First-principles data

## W4MoGe5Si5 (space group Cm), W_Si^× center (site 4 of 5), 30-atom simulation cell
HSEsol results
density of states within about 0.4 eV of the Fermi level: 0.225 states/eV per atom

## Ge
DFT-PBEsol results
density of states within about 0.4 eV of the Fermi level: 0.060 states/eV per atom